Simulation summary

rev-vdW-DF2 gives the reaction Sc(Me-amd)3* → Sc(Me-amd)2* + Me-amd* on Al/Sc-terminated Al3Sc(111) precovered with 3.4 C2H5 per nm² (2.03 nm² cell, Me-amd: N,N'-dimethylacetamidinate) (remark: the saddle has no imaginary mode on a rigid slab) a Sc-N distance in the transition state (breaking bond) of 2.67 Å, a net Bader charge on the adsorbate in the transition state of -0.68 e and a zero-point correction to the forward barrier of 0.02 eV.